Au6Sn5 (space group C2/c) by r²SCAN => mean atomic volume 23 Å^3/atom
Pb2SeS (space group R-3m), temperature: 600, bands: hse06, carriers: holes, doping: 19 by strained cells' levels (r2SCAN, without spin-orbit coupling) => hole deformation potential Ξ_h 3.9 eV
Mn2Ge (space group Pnma) by r²SCAN => E_f -0.2 eV atom⁻¹
CuSiB6 (space group P21/c), spin-paired calculation by HSE => theoretical band gap 1.5 eV